DFT results

crystal & system & functional & remark & result \\
\hline
Ga in place of one Cu atom 2.5 Å below the Cu(110) surface & - & BEEF-vdW on rescaled rev-vdW-DF2 geometries & the same calculation in rev-vdW-DF2 missed its lab check on pure metals & E$_{form}$(Ga_Cu) with respect to GaH$_{3}$(g) − 3/2 H$_{2}$(g) and solid Cu -1.67 eV; impurity segregation energy, E(this site) − E(same site type 3.7 Å deep) 0.01 eV \\
stepped Ru(10$\bar{1}$5) with one Ru atom at a depth of 0.8 Å replaced by In & - & rev-vdW-DF2 & this method missed its lab check on pure metals & E$_{form}$(In_Ru) with respect to InH$_{3}$(g) − 3/2 H$_{2}$(g) and solid Ru -3.24 eV; impurity segregation energy, E(this site) − E(same site type 3.9 Å deep) -2.09 eV \\
Hf in place of one Co atom in the top plane of the ferromagnetic Co(0001) surface & - & r2SCAN+rVV10 on rescaled rev-vdW-DF2 geometries & the same calculation in rev-vdW-DF2 missed its lab check on pure metals & Hf-for-Co substitutional energy E$_{subst}$ (reference states: pure solid Hf, pure ferromagnetic solid Co) -0.26 eV; impurity segregation energy, E(this site) − E(same site type 4.0 Å deep) -0.66 eV \\
one substitutional boron atom on the molybdenum sublattice 2.4 Å below the hexagonal MoSi$_{2}$(10$\bar{1}$1) surface terminated by silicon & B moves off-site on relaxation & rev-vdW-DF2 & this method missed its lab check on pure metals; metastable, as the impurity lies lower away from the site & E$_{form}$(B_Mo) with respect to BH$_{3}$(g) − 3/2 H$_{2}$(g) and solid Mo 2.72 eV \\
Mg substituting for one Al atom at a depth of 4.7 Å in Al(111) & - & r2SCAN+rVV10 on rescaled rev-vdW-DF2 geometries & the same calculation in rev-vdW-DF2 missed its lab check on pure metals & substitutional formation energy E$_{form}$ (Mg supplied by solid magnesium, Al removed to solid aluminum) 0.19 eV \\
Hf substituting for one Ti atom at a depth of 1.0 Å in Si-terminated C54 TiSi$_{2}$(111) & unit cell with a < b < c & rev-vdW-DF2 & this method missed its lab check on pure metals; the clean surface is partly reconstructed & substitutional formation energy E$_{form}$ (Hf supplied by solid hafnium, Ti removed to solid titanium) 0.25 eV; impurity segregation energy, E(this site) − E(same site type 4.7 Å deep) -0.09 eV \\
substitutional Cl on the Ta site 3.7 Å below the N-terminated ε-TaN(10$\bar{1}$1) surface & Cl moves off-site on relaxation & BEEF-vdW on rescaled rev-vdW-DF2 geometries & the same calculation in rev-vdW-DF2 missed its lab check on pure metals; metastable, as a structure with a displaced host atom lies over 1 eV lower & formation energy of substitutional Cl on the Ta site relative to HCl(g) − 1/2 H$_{2}$(g) and Ta(s) 7.24 eV \\
Si-terminated PtSi(011) surface with one Si atom at 3.1 Å depth replaced by In & axis convention b < a < c & rev-vdW-DF2 & this method missed its lab check on pure metals & E$_{form}$(In_Si) with respect to InH$_{3}$(g) − 3/2 H$_{2}$(g) and solid Si -1.46 eV; impurity segregation energy, E(this site) − E(same site type 5.1 Å deep) -0.01 eV \\
substitutional nickel on an zirconium site in a-Ni$_{50}$Zr$_{50}$ & average over sites & r²SCAN & not checked against measurements; a learned potential made the glass; only 2 sites gave a value & formation energy of the substitutional atom, bulk Ni and Zr references 0.27 eV \\
Hf substituting for one Nb atom at a depth of 2.2 Å in Nb(110) & - & RPBE on rescaled rev-vdW-DF2 geometries & the same calculation in rev-vdW-DF2 missed its lab check on pure metals & substitutional formation energy E$_{form}$ (Hf supplied by solid hafnium, Nb removed to solid niobium) 0.27 eV; impurity segregation energy, E(this site) − E(same site type 4.6 Å deep) 0.01 eV \\
Si in place of one Ta atom 3.3 Å below the Si-terminated TaSi2(10-12) surface & - & BEEF-vdW on rescaled rev-vdW-DF2 geometries & the same calculation in rev-vdW-DF2 missed its lab check on pure metals; metastable, as a structure with a displaced host atom lies lower & substitutional formation energy E$_{form}$ (Si supplied by solid silicon, Ta removed to solid tantalum) 3.57 eV; impurity segregation energy, E(this site) − E(same site type 4.2 Å deep) -0.48 eV \\
substitutional gold on an titanium site in a-Ti$_{42}$C$_{17}$N$_{41}$ & average over sites & RPBE on r2SCAN geometries & not checked against measurements; a learned potential made the glass & formation energy of the substitutional atom, bulk Au and Ti references 4.95 eV \\